Computed values

Al3 As3 B2 P2 [R3m], ε_biax = -3% in the (11-20) plane
functional: PBE
unit cell dimension c: 45.17 Å
crystallographic density Dx: 3.611 g/cc
mean nearest-neighbor separation: 2.156 Å
shortest As nearest-neighbour distance: 2.054 Å
longest As bond length in the first coordination shell: 2.422 Å
strain component in the direction normal to (11-20): 1.930 %

Al1 Ga2 In1 O6 [R3], -3% strain applied along the [11-20] axis
functional: PBEsol
unit cell dimension c: 13.69 Å
crystallographic density Dx: 6.280 g/cc
mean nearest-neighbor separation: 1.915 Å
shortest Ga nearest-neighbour distance: 1.916 Å
longest Ga bond length in the first coordination shell: 2.155 Å
strain averaged over the two transverse directions: 1.016 %